Calculated properties

Task: estimate the r²SCAN+rVV10 result for an unsupported w-GaN(0001) film (P6_3mc, 10 cation layers) (2×2 periodicity, ion pairs adsorbed at 3 per 35 Å², OH⁻ on the positive side and H⁺ on the negative side) (remark: not checked against measurements).
Answer: surface stress f_xx (x along the 6.37 Å cell edge, tensile > 0) 0.20 N/m, surface stress in the in-plane direction orthogonal to the 6.37 Å edge of the surface cell (positive values tensile) 0.93 N/m and unsigned shear surface stress along the cell's 6.37 Å side 0.79 N/m

Q: What does LAK ΔSCF on r²SCAN geometries give for a Ti atom (bonded to 5 N at 2.05 to 2.16 Å and 1 Cl at 2.43 Å; bonded to the added Cl; in the electrode's outer plane) at interstitial Cl (2.3 Å into the amorphous HfO2 from the electrode's outer plane) in a stack of TiN(001)/a-HfO2/TiN(001) stack with 5.2 extra O atoms per nm² (remark: atoms' shifts narrowly missed their lab check; one small model of the interface; the stack has a lower, rebuilt form; includes a wider rearrangement of the stack)?
A: The Ti 2p3/2 core-level binding energy referenced to E_F and calibrated against one experimental peak is 455.66 eV and the Ti 2p core-level shift (CLS) referenced to the mean binding energy within the electrode in the absence of the defect is 0.73 eV.

Q: What does r²SCAN+rVV10 give for InGaZnO4 (amorphous, initially bare) after HBr adsorption to a surface coverage of 6.0 per square nanometer (1.16 nm² slab cell) (remark: a rebuilt layer, which a real surface needn't reach; from a provisional projection; one patch of a glass that a learned potential made)?
A: The mean ICOHP of the intact back bonds to Ga, In, Zn before the modification (surface O bonded to 1 H of the added atoms) is -5.16 eV and the mean ICOHP of the intact back bonds to Ga, In, Zn after the modification (surface O bonded to 1 H of the added atoms) is -4.17 eV.

Q: What does scalar-relativistic CCSD(T) give for a pair of neutral F and Sb atoms in vacuum (lowest state found, referenced to the free atoms) (remark: not checked against measurements)?
A: The pair interaction energy at an interatomic distance of 0.5 Å is 917.6 eV, the pair interaction energy at an interatomic distance of 0.6 Å is 515.6 eV, the pair interaction energy at an interatomic distance of 0.7 Å is 307.1 eV, the pair interaction energy at an interatomic distance of 0.8 Å is 192.5 eV, the pair interaction energy at an interatomic distance of 0.9 Å is 123.3 eV and the pair interaction energy at an interatomic distance of 1 Å is 75.02 eV.

Q: What does PBEsol ΔSCF on r²SCAN+rVV10 geometries give for a C atom (bonded to 2 H, C and Al; C-C 1.54 Å, C-Al 2.00 Å) of intact adsorbed AlEt3 on clean monoclinic HfO2(-111) slab (at a coverage of 0.76/nm²) (remark: its lab check passed, but had no case like this)?
A: The carbon 1s ionisation energy referred to the adsorbate-free surface's vacuum level after calibration against a single measured line is 288.67 eV.

Task: estimate the PW6B95-D3(BJ)//ωB97X-D3(BJ) result for the gas-phase oxidative addition IrCl(CO)3 + Si2H6 → Ir(SiH3)2Cl(CO)3 (remark: the same calculation in ωB97M-V missed its lab check on activation energies).
Answer: activation enthalpy ΔH‡ at 298 K for the singlet pathway from isolated reactants 38.9 kJ mol⁻¹

Task: estimate the transition-state theory on ωB97M-V//r²SCAN+rVV10 result for the ligand transfer O* + NbF5 → O-NbF4* + F*, which hands F to a top Al atom (originally bonded to 3 O) on adsorbate-free amorphous Al2O3 (1.11 nm² slab cell) (remark: not checked against measurements; a higher saddle may lie on the way; a ligand has nearly transferred in the adsorbed state; one patch of a glass that a learned potential made; other bonds change too).
Answer: log10 of the rate constant (s⁻¹) from the adsorbed state at 150 °C 8.5, log10 of the rate constant (s⁻¹) from the adsorbed state at 250 °C 9.5 and log10 of the rate constant (s⁻¹) from the adsorbed state at 350 °C 10.2

Q: What does PBEsol on r²SCAN+rVV10 geometries give for an unsupported 6-cation-layer HfO2 (-111) slab cleaved from the monoclinic P21/c phase (bare, doped with 1 Y for Hf and 1 interstitial H per 44 Å² cell, dopants in the second cation layer) (remark: the same calculation in r2SCAN+rVV10 missed its lab check)?
A: The energy change on moving Y from the middle of the film to this layer (negative if favorable) is 0.020 eV per Y.

Task: estimate the r²SCAN+rVV10//rev-vdW-DF2 result for the elementary step SiCl2SiCl3* + * → SiCl3* + SiCl2* on Si-terminated NiSi2(111) (remark: not checked against measurements).
Answer: reaction energy with each species adsorbed separately -0.26 eV

Q: What does DD-RSH-CAM give for Pt on Zr's site in ZrO2 [P42/nmc] (remark: a further charge may be stable)?
A: The lowest value of q among the stable charge states is -4 e.

Task: estimate the transition-state theory with Eckart tunneling on PBE0-D3(BJ)//ωB97X-D3(BJ) result for the gas-phase reaction HfI4 + Si(NH2)(OSiH3)3 → Hf(NHSi(OSiH3)3)I3 + HI (second reactant: a molecular model of an amino group on oxide; surface modeled: silicon oxynitride) (remark: not checked against measurements; the pair has a much lower bound form, so the molecule may stay on the site instead; another of the model's groups binds in the highest saddle, which may lie too low).
Answer: common logarithm of the high-pressure limiting rate coefficient in cm³ molecule⁻¹ s⁻¹ at 100 °C -19.9, common logarithm of the high-pressure limiting rate coefficient in cm³ molecule⁻¹ s⁻¹ at 200 °C -19.3, common logarithm of the high-pressure limiting rate coefficient in cm³ molecule⁻¹ s⁻¹ at 300 °C -18.9 and common logarithm of the high-pressure limiting rate coefficient in cm³ molecule⁻¹ s⁻¹ at 400 °C -18.6

Q: What does transition-state theory on r²SCAN+rVV10 give for the reaction Ru(acac)2(CO)2 → Ru(acac)2(CO)* + CO (Ru(acac)2(CO)2 = bis(acetylacetonato)dicarbonylruthenium) at a full inhibitor layer of (dimethylamino)trimethylsilane (bound by SiMe3(NMe2) + H* → SiC3H9* + C2H7N; 0.7 per nm²) on methylated a-SiO2 slab modeling SiOCH, bearing 2.8 Si-CH3 groups and 1.4 OH groups per nm² (1.45 nm² surface unit cell, gas-phase pressure of 10 Pa) (remark: not checked against measurements; one patch of a glass that a learned potential made; the slab may have a lower form; with estimated vibrations)?
A: The log10 of the prefactor of the reaction from the adsorbed state in s⁻¹ at 250 °C is 11.7 and the log10 of the rate constant from the adsorbed state in s⁻¹ at 250 °C is -9.5.